First-principles data

crystal; system; method; remark; result
bare amorphous InGaZnO4; "surface Ga atom (bonded to 4 O, and to Cl of the adsorbate; 1.9 Å below the adsorbate-free surface's top heavy atom) beside intact adsorbed BCl3, coverage 0.86 per nm²"; r²SCAN ΔSCF on r²SCAN+rVV10 geometries; "its lab check passed, but had no case like this; one small patch, and a learned potential made the glass; partly dissociated, with a bond stretched by over 18%; at best metastable, as a reacted form is lower"; "Ga 2p3/2 CLS relative to the substrate component 0.61 eV; initial-state Ga 2p3/2 chemical shift referenced to the substrate signal 0.40 eV; ΔBE_final(Ga 2p3/2) vs. substrate peak 0.21 eV"
GaN(0001), with three F for every four top Ga atoms; "surface Ga atom (bonded to 3 N and 2 F; 1.8 Å below the surface's top heavy atom; one of 3 alike)"; r²SCAN ΔSCF on r²SCAN+rVV10 geometries; "its lab check passed, but had no case like this; the slab has an unscreened polarization field; the slab's own field lowers the top's lines by roughly 0.2 eV against the substrate's"; "Ga 2p3/2 CLS relative to the substrate component 0.72 eV; initial-state Ga 2p3/2 chemical shift referenced to the substrate signal 0.29 eV"